In7P6Sb in R3m, neutral interstitial P, 42-atom cell
functional: r2SCAN
calculated energy gap between occupied and unoccupied states: 0.000 eV

(110)-oriented NiCrN2 surface in I-42d, 7.6 Å film
functional: LDA
remark: doubtful: it includes the strain energy of another functional's geometry
specific surface energy: 1.87 J/m2

Ag2Pd9Pt in P4/mmm
functional: vdW-DF3-opt1
D(E) averaged from about 0.4 eV below to about 0.4 eV above EF: 1.357 states/eV per atom

Pb8SSe6Te in Cmmm, neutral Se vacancy (site 2 of 2), 32-atom cell, from the pure elements
functional: PBEsol
defect formation enthalpy ΔHf: 2.21 eV